DFT results

PdV2O6 (C2/m, No. 12); r2SCAN; average Pd Bader charge 1.22 e; average V Bader charge 2.30 e; average O Bader charge -0.97 e
BaZnSiO4 (Cm, No. 8); r2SCAN; average Ba Bader charge 1.65 e; average Zn Bader charge 1.31 e; average Si Bader charge 3.31 e; average O Bader charge -1.57 e
AgZrGe2O7 (C2, No. 5); r2SCAN; average Ag Bader charge 1.08 e; average Zr Bader charge 2.74 e; average Ge Bader charge 2.52 e; average O Bader charge -1.27 e
KCaPSe4 (P2_1/m, No. 11); r2SCAN+rVV10; average K Bader charge 0.84 e; average Ca Bader charge 1.52 e; average P Bader charge 0.55 e; average Se Bader charge -0.73 e
CaCu3Al2 (Cmcm); r2SCAN; average Ca Bader charge 1.42 e; average Cu Bader charge -1.36 e; average Al Bader charge 1.33 e
NaBaLaCl6 (P-31c, No. 163); r2SCAN+rVV10; average Na Bader charge 0.88 e; average Ba Bader charge 1.65 e; average La Bader charge 2.13 e; average Cl Bader charge -0.78 e
BiAlSe2 (R-3m, No. 166); r2SCAN+rVV10; average Bi Bader charge 0.42 e; average Al Bader charge 2.25 e; average Se Bader charge -1.34 e
CsNp(SO4)2 (P2_1/c, No. 14); r2SCAN+U; average Cs Bader charge 0.93 e; average Np Bader charge 2.33 e; average S Bader charge 4.07 e; average O Bader charge -1.42 e
Mg6MnVO8 (P4/mmm, No. 123); r2SCAN+U; average Mg Bader charge 1.75 e; average Mn Bader charge 1.46 e; average V Bader charge 1.47 e; average O Bader charge -1.68 e
Hf2OsH2 (I4/mmm, No. 139); r2SCAN; average Hf Bader charge 1.71 e; average Os Bader charge -2.02 e; average H Bader charge -0.70 e
Bi2ScGaO6 (P2_1/c, No. 14); r2SCAN; average Bi Bader charge 1.94 e; average Sc Bader charge 2.08 e; average Ga Bader charge 2.00 e; average O Bader charge -1.33 e
TiMo4Al (C2/m); r2SCAN; average Ti Bader charge 1.17 e; average Mo Bader charge -0.47 e; average Al Bader charge 0.70 e
Cs3SmP2S8 (P2_1/c, No. 14); r2SCAN+rVV10; average Cs Bader charge 0.83 e; average Sm Bader charge 1.97 e; average P Bader charge 1.62 e; average S Bader charge -0.96 e
CaMg3Ta2N6 (C2/m, No. 12); r2SCAN; average Ca Bader charge 1.41 e; average Mg Bader charge 1.72 e; average Ta Bader charge 2.55 e; average N Bader charge -1.95 e
HgSe (P6_3/m, No. 176); r2SCAN+rVV10; average Hg Bader charge 0.41 e; average Se Bader charge -0.41 e
LiTlHg2I6 (R-3, No. 148); r2SCAN+rVV10; average Li Bader charge 0.90 e; average Tl Bader charge 0.59 e; average Hg Bader charge 0.46 e; average I Bader charge -0.40 e
Sc3AgO (Cmcm, No. 63); r2SCAN; average Sc Bader charge 1.33 e; average Ag Bader charge -2.21 e; average O Bader charge -1.58 e
Ti2Pd3In (P-3m1); r2SCAN; average Ti Bader charge 1.50 e; average Pd Bader charge -1.10 e; average In Bader charge 0.31 e
TlInGaBr3 (P2_1/m, No. 11); r2SCAN+rVV10; average Tl Bader charge 0.67 e; average In Bader charge 0.72 e; average Ga Bader charge 0.54 e; average Br Bader charge -0.65 e
C10H20N2O2 (P-1, No. 2); r2SCAN+rVV10; average C Bader charge 0.39 e; average H Bader charge 0.06 e; average O Bader charge -1.25 e; average N Bader charge -1.33 e
SrGa2SiO6 (C2/c); r2SCAN; average Sr Bader charge 1.67 e; average Ga Bader charge 1.97 e; average Si Bader charge 3.33 e; average O Bader charge -1.49 e
La4CuNiO8 (C2/m, No. 12); r2SCAN+U; average La Bader charge 2.11 e; average Cu Bader charge 1.13 e; average Ni Bader charge 1.27 e; average O Bader charge -1.35 e
Ba4SnTeI2 (P2/m); r2SCAN+rVV10; average Ba Bader charge 1.31 e; average Sn Bader charge -2.09 e; average Te Bader charge -1.44 e; average I Bader charge -0.86 e
La2CoMnO6 (C2/m, No. 12); r2SCAN+U; average La Bader charge 2.16 e; average Co Bader charge 1.43 e; average Mn Bader charge 1.97 e; average O Bader charge -1.28 e
EuFe2As2 (I4/mmm, No. 139); r2SCAN; average Eu Bader charge 1.40 e; average Fe Bader charge 0.47 e; average As Bader charge -1.17 e
Pt2RhGa (Fmmm, No. 69); r2SCAN; average Pt Bader charge -0.44 e; average Rh Bader charge -0.04 e; average Ga Bader charge 0.92 e
Co13Pt3 (P-6m2, No. 187); r2SCAN; average Co Bader charge 0.21 e; average Pt Bader charge -0.93 e
Ba7TiN6 (Pbcn, No. 60); r2SCAN; average Ba Bader charge 1.27 e; average Ti Bader charge 1.89 e; average N Bader charge -1.80 e
EuCuSn2 (Cmcm, No. 63); r2SCAN; average Eu Bader charge 1.33 e; average Cu Bader charge -0.43 e; average Sn Bader charge -0.45 e
KAcW2O8 (C2/m, No. 12); r2SCAN; average K Bader charge 0.89 e; average Ac Bader charge 2.42 e; average W Bader charge 3.07 e; average O Bader charge -1.18 e
Cs2RbK3I6 (C2/m, No. 12); r2SCAN+rVV10; average Cs Bader charge 0.80 e; average Rb Bader charge 0.83 e; average K Bader charge 0.83 e; average I Bader charge -0.82 e
Ir2AgSn4 (R-3m); r2SCAN; average Ir Bader charge -1.29 e; average Ag Bader charge -0.14 e; average Sn Bader charge 0.68 e